{"formula": "KBaZrNbO6", "sg": "F-43m, No. 216", "case": "+1.6% equibiaxial strain in (001), other strain components zero", "xc": "DFT (LDA)", "remark": "doubtful: the result may have an error that comes from the set-up or the analysis", "average electron effective mass [m_0]": 0.47}
{"formula": "LiLa2RuO6 (lithium lanthanum ruthenium oxide)", "sg": "P2_1/c, No. 14", "case": "biaxially strained by -2.25% in the (010) plane", "xc": "TPSS", "average electron effective mass [m_0]": 1.54}
{"formula": "Pb2SSe", "case": "sheet, +2% biaxial strain in its plane", "xc": "DFT (PBEsol)", "average electron effective mass [m_0]": 0.16}
{"formula": "In2AlN3 (indium aluminum nitride)", "sg": "Immm, No. 71", "case": "with the lattice vectors of Sc2AlN3", "xc": "DFT (PBEsol)", "remark": "doubtful", "average electron effective mass [m_0]": 0.30}
{"formula": "Sr3HfZr2O9 (strontium hafnium zirconium oxide)", "sg": "P4/mmm, No. 123", "case": "uniaxially strained by -1% along [001]", "xc": "rev-vdW-DF2", "average electron effective mass [m_0]": 0.49}
{"formula": "Na2ReCl6 (sodium rhenium chloride)", "sg": "Fm-3m, No. 225", "xc": "DFT (r2SCAN)", "remark": "doubtful", "average electron effective mass [m_0]": 1.35}
{"formula": "Ga3ScO6 (gallium scandium oxide)", "sg": "R32, No. 155", "xc": "DFT (PBEsol)", "average electron effective mass [m_0]": 0.31}
{"formula": "Zr3Si3N8", "sg": "R3, No. 146", "xc": "revPBE", "average electron effective mass [m_0]": 1.08}
{"formula": "ordered Al0.25In0.5Ga0.25N", "sg": "Cm, No. 8", "xc": "DFT (PBE)", "average electron effective mass [m_0]": 0.10}
{"formula": "ordered Cd0.25Mg0.75O", "sg": "P3m1, No. 156", "case": "under +3.6% shear between [0001] and [11-20]", "xc": "PBEsol+D3", "average electron effective mass [m_0]": 0.30}
{"formula": "lithium bismuthate", "sg": "R-3, No. 148", "xc": "DFT (PBEsol)", "average electron effective mass [m_0]": 0.35}
{"formula": "Mo3WS8", "sg": "Imm2", "case": "+1.5% uniaxial strain along [001]", "xc": "PBE+D3(BJ)", "remark": "doubtful", "average electron effective mass [m_0]": 0.60}
{"formula": "Pb3Cl5Br", "sg": "Cmc2_1, No. 36", "case": "at 4.5 GPa", "xc": "DFT (PBEsol)", "remark": "doubtful", "average electron effective mass [m_0]": 0.58}
{"formula": "Ba3Zr2SnO9", "sg": "P4/mmm", "case": "at 4 GPa", "xc": "revPBE", "average electron effective mass [m_0]": 0.44}
{"formula": "lanthanum scandate", "sg": "P3m1, No. 156", "xc": "DFT (PBE)", "average electron effective mass [m_0]": 1.04}
{"formula": "h-boron nitride", "sg": "P6_3/mmc, No. 194", "case": "+3% axial strain along [0001] at fixed cross-section", "xc": "r2SCAN+rVV10", "average electron effective mass [m_0]": 0.58}